Simulation summary

[PBE0] Hf2Sn2Te3SSe4 in P1 (remark: doubtful: it includes the strain energy of another functional's geometry): energy of mixing from HfSnS2Se2 and HfSnTe2Se2 in the C2 structure = 3.360 meV/atom
[PBE0] HfSnTeSSe2 in P1 (remark: doubtful: it includes the strain energy of another functional's geometry): energy of mixing from HfSnS2Se2 and HfSnTe2Se2 in the C2 structure = 3.024 meV/atom
[PBE0] Hf2Sn2TeS3Se4 in P1 (remark: doubtful: it includes the strain energy of another functional's geometry): energy of mixing from HfSnS2Se2 and HfSnTe2Se2 in the C2 structure = 3.985 meV/atom